Formula, Space group, System, Method, Remark, Result
Mg₂SiO₄, Cmc2₁, "Pd_Si, 16.7% Pd", DFT-r2SCAN, -, calculated energy of the lowest unoccupied state relative to the highest occupied state 1.922 eV
InAl₃P₂As₂, P3m1, "Te_P (next to 1 Al and 3 In), 1 in 18", DFT-HSE06, -, calculated energy of the lowest unoccupied state relative to the highest occupied state 0.000 eV
Ga3AlP3Sb, P3m1, "Ni substituting for Ga (site 2 of 6), 1 in 18", DFT-r2SCAN, -, calculated energy of the lowest unoccupied state relative to the highest occupied state 0.000 eV
SrCa₂CuF₈, P1̄, -, DFT-HSE06, -, calculated energy of the lowest unoccupied state relative to the highest occupied state 5.409 eV; largest single-site spin moment (m_max) 0.828 μB
Cd7ZnSe5Te3, P3m1, -, optPBE-vdW, -, calculated energy of the lowest unoccupied state relative to the highest occupied state 0.046 eV
NaLi₂InF₆, R3, "neutral V_Li (site 2 of 2), 40-atom cell", DD-r²SCANH, -, calculated energy of the lowest unoccupied state relative to the highest occupied state 0.000 eV; total spin moment ms of the cell 1 μB; largest single-site spin moment (m_max) 0.164 μB
K₃Nb₂BiO₉, P3̄m1, "S_O (next to 2 Nb), 1 in 18", DFT-HSE06, -, calculated energy of the lowest unoccupied state relative to the highest occupied state 0.825 eV
Sr₂CoB₂O₆, C2/m, "Lu_Sr, 1 in 6", DFT-HSE06, not the ground state, calculated energy of the lowest unoccupied state relative to the highest occupied state 1.873 eV; total spin moment ms of the cell 8 μB; largest single-site spin moment (m_max) 2.688 μB
ordered GaP₀.₅As₀.₅, Pmc2₁, "neutral V_P (site 1 of 2), 32-atom cell", DFT-r2SCAN, -, calculated energy of the lowest unoccupied state relative to the highest occupied state 0.000 eV
Cu₂SnCl₆, R3, "O_Cl (site 2 of 2), 1 in 24", r²SCAN+D3(BJ), -, calculated energy of the lowest unoccupied state relative to the highest occupied state 0.130 eV
Ba₂Pd₄SbS₇, Cm, close pair, r²SCAN-L, -, calculated energy of the lowest unoccupied state relative to the highest occupied state 0.158 eV
SrTl₂SnCl₆, R3, "neutral Sr_Tl (site 2 of 2), 30-atom cell", GW (G0W0 from r²SCAN), -, calculated energy of the lowest unoccupied state relative to the highest occupied state 2.736 eV
Ba₂LaRuO₆, P1̄, "Hf_La, 1 in 4", DFT-PBEsol, not the ground state, calculated energy of the lowest unoccupied state relative to the highest occupied state 0.000 eV
Cu₂ZnSiSe₂Te₂, C2, "In_Zn, 25% In", DFT-HSE06, -, calculated energy of the lowest unoccupied state relative to the highest occupied state 0.000 eV
Pb₃SnSSe₃, Pmm2, "neutral V_Pb (site 1 of 3), 32-atom cell", MS2, -, calculated energy of the lowest unoccupied state relative to the highest occupied state 0.000 eV
In2SeS, P3m1, -, rVV10, -, calculated energy of the lowest unoccupied state relative to the highest occupied state 0.040 eV
Ta₂RuSi₂, C2/m, "Cu_Ru, 1 in 6", DFT-r2SCAN, -, calculated energy of the lowest unoccupied state relative to the highest occupied state 0.000 eV
ZnMoO4, P2/c, "Cu substituting for Zn, 1 in 4", DFT-HSE06, -, calculated energy of the lowest unoccupied state relative to the highest occupied state 2.886 eV; total spin moment ms of the cell 1 μB; largest single-site spin moment (m_max) 0.788 μB
wadsleyite-type Zn₂SiO₄, -, "Ga_Si, 1 in 4", BEEF-vdW, -, calculated energy of the lowest unoccupied state relative to the highest occupied state 0.000 eV
RbCN₅O₂, P1, "Si_N (site 4 of 5), 1 in 20", DFT (LDA), -, calculated energy of the lowest unoccupied state relative to the highest occupied state 0.271 eV
TiN₃Cl₃, P1̄, "neutral V_Cl (site 2 of 3), 28-atom cell", HSE06+D3(BJ), -, calculated energy of the lowest unoccupied state relative to the highest occupied state 1.781 eV; total spin moment ms of the cell 1 μB; largest single-site spin moment (m_max) 0.682 μB
In₇P₂As₄Sb, Cm, "Si_In (site 7 of 7), 1 in 21", DFT-HSE06, -, calculated energy of the lowest unoccupied state relative to the highest occupied state 0.000 eV
TaNbAsP, Cc, "Pb_As (site 1 of 2), 1 in 8", vdW-DF-cx, -, calculated energy of the lowest unoccupied state relative to the highest occupied state 0.000 eV
PoSbBr, P3m1, "Sc substituting for Po, 1 in 9", rVV10, -, calculated energy of the lowest unoccupied state relative to the highest occupied state 0.000 eV